DFT results

[HSE06] K5H4F (R-3m), +3.6% shear strain between [0001] and [11-20]: mean distance to the nearest neighbour = 2.752 Å, shortest distance from K to its first shell of neighbours = 2.703 Å, longest distance from K to its first shell of neighbours = 2.863 Å
[r2SCAN] Co2NiAl3 (C2/m), -3% biaxial strain in the (001) plane: lattice constant a = 8.107 Å, lattice constant b = 3.686 Å, lattice constant c = 4.975 Å, density = 6.215 g/cm³, mean distance to the nearest neighbour = 2.376 Å, shortest distance from Co to its first shell of neighbours = 2.380 Å
[PET-OMAD-S+D3(BJ) (machine-learned potential)] CsRbSe2 (Pmc21): formation energy = -0.99 eV/atom
[r2SCAN] Sr2PbSnO6 (P2_1/c): formation energy = -2.20 eV/atom